Q: What does transition-state theory on rev-vdW-DF2//r2SCAN+rVV10 give for the reaction Mo(CO)6 → Mo(CO)5* + CO at a full inhibitor layer of butanoic acid (bound by nPrCOOH + OH* → C4H7O2* + H2O; 3.4 per nm²), less one molecule per cell, on amorphous SiO2 with 4.1 OH per nm² (1.45 nm² cell, gas at 10 Pa) (remark: not checked against measurements; one patch of a glass that a learned potential made; the slab has a lower form; with estimated vibrations)?
A: The log10 of the surface reaction rate constant relative to the adsorbed state, k in s⁻¹, T = 250 °C is -0.3.

Q: What does PBE0-D3(BJ)//ωB97X-D3(BJ) give for the gas-phase dissociative electron attachment e⁻ + Hf(MeCp)Me(OMe) → Hf(MeCp)Me⁻ + OCH3 (remark: not checked against measurements)?
A: The 0 K thermochemical limit for the reaction is 4.73 eV.

Q: What does optB88-vdW//r2SCAN+rVV10 give for the reaction Hf(NEtMe)4 → C12H31HfN4* + H* (by C-H scission; Hf(NEtMe)4 = tetrakis(ethylmethylamido)hafnium) at a full inhibitor layer of butanal (bound by butanal → C4H7O* + ½ H2; 4.0 per nm²), less one molecule per cell, on W(110) (clean surface) (1.48 nm² surface unit cell) (remark: not checked against measurements; a product has no bond to the surface, and might desorb)?
A: The reaction energy from the separated reactants to the adsorbed products is -1.01 eV.

Q: What does optB88-vdW//rev-vdW-DF2 give for CH₃CNC* dissociation to CH₂CNC* + H* at the (10-15) surface of ruthenium (remark: the same calculation in rev-vdW-DF2 missed its lab check)?
A: The forward activation barrier from the adsorbed reactant is 0.59 eV.

Task: estimate the r2SCAN+rVV10 result for a bilayer of α-In2Se3-type In2S3 (fourfold side down) sliding from AbBcA BcCaB to AbBcA CaAbC stacking (sites lettered from the bottom, anions in capitals) (remark: a layer's own planes slip at some shifts, so it may keep its form only by symmetry).
Answer: in-plane lattice constant held at the single-layer value 3.868 Å

Task: estimate the DD-r2SCAN + one-dimensional multiphonon theory with HSE06 coupling result for interstitial Rh in wurtzite GaN (P63mc) (net spin 1 μB at charge +2 and 2 μB at charge +1) (remark: other routes probably dominate; depends on where the coupling is taken; such values missed their lab check badly, and real capture can be far faster).
Answer: direct NMP electron capture cross section, 300 K, charge state +2 4.4e-19 cm²

Task: estimate the HSE06 (partly with r2SCAN force constants) + T-matrix and Boltzmann transport result for Hf on In's site in zinc-blende InAs (F-43m) (charge +1, no free-carrier scattering, 1e20 defects/cm³) (remark: the same calculation in r2SCAN missed its lab check on dopants that give free carriers).
Answer: mean phonon-defect scattering rate τ⁻¹ at 0.5 THz from the mass perturbation V_M alone 0.019 ns⁻¹, mean phonon-defect scattering rate τ⁻¹ at 1 THz from the mass perturbation V_M alone 0.69 ns⁻¹, mean phonon-defect scattering rate τ⁻¹ at 1.5 THz from the mass perturbation V_M alone 16 ns⁻¹ and mean phonon-defect scattering rate τ⁻¹ at 2 THz from the mass perturbation V_M alone 7.8 ns⁻¹

Q: What does r2SCAN give for a Si dangling bond (backed by one Ge, one O and one Si) with added O near the interface of HfO2/SiO2 on Si0.75Ge0.25(001) strained to Si (0.6 Å inside Si₀.₇₅Ge₀.₂₅ from interface 1, the top Si₀.₇₅Ge₀.₂₅ (001) surface capped by SiO₂) (remark: one site in one model; the site was built around H, so may be tight; a lower structure may be missing; the passivant also bonds to other atoms; not checked against measurements)?
A: The binding energy with respect to atomic O (positive = exothermic binding), q = -1 → -1 is 7.08 eV, the energy released on binding a free O atom with the Fermi level in the middle of the Si₀.₇₅Ge₀.₂₅ band gap is 6.48 eV and the energy gain on capture of a neutral O atom from vacuum (Fermi level at the Si₀.₇₅Ge₀.₂₅ conduction-band minimum, positive if exothermic) is 6.76 eV.

Task: estimate the r2SCAN+rVV10 result for a single Ir adatom on Ir(111) with Mg in a quarter of its top layer (remark: this method missed its lab check on metal adatoms; the added element's arrangement is assumed).
Answer: adatom binding energy relative to the free atom (negative = bound) -6.167 eV

Q: What does ωB97M-V/C-PCM//B3LYP-D4 with no outer waters and a literature proton hydration energy give for the reaction [Ru(C₂H₃O₂)(H₂O)₅]²⁺ ⇌ [Ru(C₂H₃O₂)(OH)(H₂O)₄]⁺ + H⁺ in aqueous solution (ligand, in any protonation state: acetate) (remark: the same calculation in ωB97M-V/SMD missed its lab check; a structure keeps a stray imaginary mode)?
A: The pKa value at 25 °C is -8.9.

Task: estimate the PW6B95-D3(BJ)//ωB97X-D3(BJ) result for the product complex of the gas-phase ligand exchange Ta((CH3)3CN)(N(CH3)2)3 + AlH3 → TaH((CH3)3CN)(N(CH3)2)2 + AlH2(N(CH3)2) (multiplicity: singlet) (remark: not checked against measurements).
Answer: enthalpy at 298 K with respect to the infinitely separated reactants -177.9 kJ mol⁻¹

Q: What does r2SCAN+rVV10 give for HfCl₄ adsorbed on hydroxylated monoclinic ZrO₂(-111), with 2.3 terminal OH, 2.3 bridging OH and 2.3 H₂O per nm² (molecular adsorption, coverage 0.75 nm⁻²) (remark: a bond of the surface opens)?
A: The min. d(Cl–Zr), adsorbate Cl to surface Zr is 2.72 Å, the min. d(Hf–O), adsorbate Hf to surface O is 2.11 Å, the shortest donor-H-to-acceptor distance in O-H···Cl hydrogen bonds from the surface is 2.11 Å and the largest change in Hf–Cl bond distance upon adsorption is 0.215 Å.

Task: estimate the binary-encounter-Bethe (BEB) theory on Hartree-Fock orbitals with an ωB97M-V threshold result for gaseous Ta(OMe)2 (name: dimethoxotantalum) (remark: not checked against measurements; Hartree-Fock's electronic state may differ from DFT's; a ground state's spin is unsure).
Answer: total electron ionization cross section at 50 eV 13.1 Å², total electron ionization cross section at 70 eV 13.8 Å², total electron ionization cross section at 100 eV 13.5 Å², total electron ionization cross section at 200 eV 10.8 Å², total electron ionization cross section at 500 eV 6.47 Å² and total electron ionization cross section at 1000 eV 3.95 Å²

Q: What does r2SCAN+rVV10 give for the etch step (*Si)3SiBr + H2O(g) → (*Si)2SiBr(OH) + *SiH (H2O breaking the Si-Si back bond) on slab of Si(111) whose top-layer atoms are each capped with one Br (1.15 nm² supercell)?
A: The ZPE correction to E_a (adsorbed state → TS) is -0.05 eV, the ZPE correction to the transition-state energy relative to the separated reactants is -0.04 eV, the zero-point energy correction to the adsorption energy prior to reaction is 0.01 eV and the ZPE correction to the reaction energy (separated reactants → product) is 0.00 eV.

Q: What does ωB97X-D3(BJ) give for gaseous Al(SiH3)Cl2⁻ (doublet, anion of: dichloro(silyl)aluminium)?
A: The Al–Si separation is 2.464 Å, the Al–Cl distance (center to ligand) is 2.204 Å, the bond angle ∠(Cl–Al–Cl) is 107 ° and the bond angle ∠(Cl–Al–Si) is 108 °.

Task: estimate the r2SCAN result for Al on Ir's site paired with one Ir vacancy in IrAl (Pm-3m) (remark: not checked against measurements; pairs of vacancies form at almost no cost in this crystal).
Answer: pair binding energy for Ir vacancy and Al on Ir's site (isolated defects minus complex) 0.16 eV

Q: What does HSE06 give for a Na substitutional on Si in 4H-carborundum (4H, Si(k) site, q = -3) (remark: from a small supercell, whose images affect the defect strongly)?
A: The on-site force constant of Na along the softest direction is 9.6 eV/Å², the middle eigenvalue of the on-site force-constant matrix of Na is 10.6 eV/Å² and the on-site spring constant k_max of sodium in the direction of greatest stiffness is 10.6 eV/Å².

Q: What does LDA on r2SCAN geometries give for glide on (10-10) with slip vector 1/3[-12-10] in beryllia (#186) (interplanar spacing at the slip plane 1.54 Å, 2% biaxial tensile strain in the slip plane) (remark: not checked against measurements)?
A: The unstable stacking energy, atoms relaxed laterally as well as along the fault normal is 2620 mJ/m².

Task: estimate the r2SCAN+rVV10 result for benzene adsorbed on β-Si3N4(0001) with 6.0 F and 6.0 NH per nm² (coverage 0.67 per nm², intact).
Answer: slab deformation energy 0.01 eV, adsorbate preparation energy 0.00 eV, adsorbate-surface interaction energy E_int at the adsorbed geometry -0.43 eV and non-local van der Waals contribution to the adsorption energy -0.27 eV

Task: estimate the r2SCAN+rVV10 result for one Zn atom on free-standing monolayer GaS with one S vacancy in the upper face (remark: this method missed its lab check; may not be converged; a lower state that displaces an atom of the sheet isn't counted).
Answer: adsorption energy at the most stable site, relative to the isolated atom (positive = bound) 0.81 eV, relative energy of the deepest site (zero: Zn atom in its bulk) 0.88 eV and energy at the most stable site relative to an adatom on the pristine sheet -0.69 eV

Q: What does unimolecular rate theory on CCSD(T)//PBE0-D3(BJ) give for gaseous CHCNH2 (10 Pa diluted in 100 Pa N₂) (remark: the same calculation in ωB97M-V missed its lab check on main-group rates; faster routes may be missing)?
A: The log10 of the upper limit to the total single-step unimolecular decomposition rate in s⁻¹ at 100 °C is -34.7, the log10 of the upper limit to the total single-step unimolecular decomposition rate in s⁻¹ at 200 °C is -24.3, the log10 of the upper limit to the total single-step unimolecular decomposition rate in s⁻¹ at 300 °C is -17.6 and the log10 of the upper limit to the total single-step unimolecular decomposition rate in s⁻¹ at 400 °C is -13.0.

Q: What does binary-encounter-Bethe (BEB) theory on Hartree-Fock orbitals with an ωB97M-V threshold give for gaseous Mg(OH) (name: hydroxomagnesium) (remark: not checked against measurements)?
A: The total electron ionization cross section at 8 eV is 0.183 Å², the total electron ionization cross section at 10 eV is 0.765 Å², the total electron ionization cross section at 12 eV is 1.25 Å², the total electron ionization cross section at 15 eV is 2.11 Å², the total electron ionization cross section at 20 eV is 3.18 Å² and the total electron ionization cross section at 30 eV is 4.35 Å².

Q: What does r2SCAN+rVV10 give for the etch step *OH + *OH → *O + H2O(g) (H2O forming from OH and a neighbouring OH; once the site has reacted with 2 HF) on adsorbate-free α-Al₂O₃(0001) (surface unit cell of 1.37 nm²) (remark: not checked against measurements; the initial surface may have a lower form)?
A: The reaction energy to the separated products is 2.92 eV and the ΔE to the adsorbed final state, prior to desorption is 1.52 eV.

Q: What does transition-state theory on r2SCAN+rVV10 give for iodoethane adsorbed on amorphous HfO2 with 6.7 OH per nm² (1.19 nm² cell) (remark: not checked against measurements; one patch of a glass that a learned potential made)?
A: The Arrhenius E_des for intact molecular desorption at 250 °C is 0.73 eV, the log10 of the frequency factor for molecular desorption in s⁻¹ at 250 °C is 16.2, the log10 of the rate constant for non-dissociative desorption in s⁻¹ at 150 °C is 7.5, the log10 of the rate constant for non-dissociative desorption in s⁻¹ at 250 °C is 9.2, the log10 of the rate constant for non-dissociative desorption in s⁻¹ at 350 °C is 10.3 and the log10 of the rate constant for non-dissociative desorption in s⁻¹ at 450 °C is 11.1.